CsEuAsTe$_3$(110) surface (space group P2$_1$/c) by r2SCAN+rVV10 → E$_{surf}$ 0.31 J m-2
Cu4Au3Al (space group Immm), (011) surface by DFT (r2SCAN) → E$_{surf}$ 1.32 J m-2
CaBiTaO$_5$(001) surface (space group Pbca) by DFT (r2SCAN) → E$_{surf}$ 0.68 J m-2
Li$_2$ZnF$_4$(110) surface (space group P4$_1$22) by DFT (r2SCAN) → E$_{surf}$ 0.55 J m-2
CuGePTe(10$\bar{1}$4) surface (space group R3m) by RPBE → E$_{surf}$ 0.21 J m-2
NaTbSi2O6 (space group P-1), (010) surface by DFT (r2SCAN) → E$_{surf}$ 1.25 J m-2
Ge$_2$BAs(112) surface (space group I$\bar{4}$2d) by DFT (r2SCAN) → E$_{surf}$ 1.14 J m-2
Sc$_3$InO(111) surface (space group Pm$\bar{3}$m) by DFT (r2SCAN) → E$_{surf}$ 1.26 J m-2
Cu$_2$GeTe$_2$S(021) surface (space group Cmc2$_1$) by r2SCAN+rVV10 → E$_{surf}$ 0.44 J m-2
NbW(110) surface (space group Cmmm) by DFT (r2SCAN) → E$_{surf}$ 3.18 J m-2
cubic SrTaO$_3$(110) surface by DFT (r2SCAN) → E$_{surf}$ 1.09 J m-2
Li$_2$Sc$_3$Pt$_3$(11$\bar{2}$0) surface (space group P6$_3$/mcm) by DFT (r2SCAN) → E$_{surf}$ 1.14 J m-2
Hf$_2$Nb$_2$C$_3$(10$\bar{1}$7) surface (space group R$\bar{3}$m) by DFT (r2SCAN) → E$_{surf}$ 2.08 J m-2
U$_2$Ge$_3$Si$_3$(111) surface (space group Pmmm) by DFT (r2SCAN) → E$_{surf}$ 1.19 J m-2
BaMg$_2$Ga$_2$N$_4$(40$\bar{1}$) surface (space group Cm) by DFT (r2SCAN) → E$_{surf}$ 1.08 J m-2
perovskite KMgF3 (space group Pm-3m), (210) surface by DFT (r2SCAN) → E$_{surf}$ 0.84 J m-2
Bi3AsTe3 (space group R3m), (10-17) surface by r2SCAN+rVV10 (remark: may be polar) → E$_{surf}$ 0.46 J m-2
iridium monoboride (IrB) (space group P$\bar{6}$m2), (11$\bar{2}$1) facet by DFT-PBEsol → E$_{surf}$ 2.19 J m-2
Ag2CuSnS4 (space group I-42m), (101) surface by r2SCAN+rVV10 → E$_{surf}$ 0.59 J m-2
P$_4$O$_3$S$_6$(011) surface (space group P2$_1$/m) by r2SCAN+rVV10 → E$_{surf}$ 0.12 J m-2
HfTi$_5$N$_5$(201) surface (space group C2/m) by DFT (r2SCAN) → E$_{surf}$ 2.10 J m-2
Ba$_{12}$PtAu$_6$(01$\bar{1}$2) surface (space group R$\bar{3}$) by DFT (r2SCAN) → E$_{surf}$ 0.41 J m-2
Sr$_2$PdSn$_6$(101) surface (space group Cmce) by DFT-PBEsol → E$_{surf}$ 0.74 J m-2
ytterbium(II) chloride (YbCl$_2$) (space group Pbca), (110) facet by DFT (r2SCAN) → E$_{surf}$ 0.51 J m-2
Y$_5$Ge$_3$(11$\bar{2}$2) surface (space group P6$_3$/mcm) by DFT (r2SCAN) → E$_{surf}$ 1.23 J m-2
ZrPdSn(201) surface (space group Pnma) by DFT (r2SCAN) → E$_{surf}$ 1.63 J m-2
Ho2InSe (space group P4/nmm), (001) surface by DFT (r2SCAN) (remark: perhaps lowered by a distortion) → E$_{surf}$ 0.59 J m-2
ThSn2 (space group Cmcm), (130) surface by DFT (r2SCAN) → E$_{surf}$ 0.97 J m-2
KAg15Al16Te8Se24 (space group P1), (1-10) surface by DFT (r2SCAN) → E$_{surf}$ 0.40 J m-2
Ni5GaAl2 (space group Cmmm), (221) surface, no spin by DFT (r2SCAN) → E$_{surf}$ 1.84 J m-2
Mg$_2$CdTeSe$_2$(010) surface (space group Cmc2$_1$) by r2SCAN+rVV10 → E$_{surf}$ 0.50 J m-2
TaSe7F48 (space group R-3), (01-12) surface by r2SCAN+rVV10 → E$_{surf}$ 0.07 J m-2